DFT-r2SCAN run on tetragonal Co2HfSi2 (I4/mmm), lithium substituting for hafnium (Li_{Hf}), 1/5 substitution finished: energy of substitution = 2.10 eV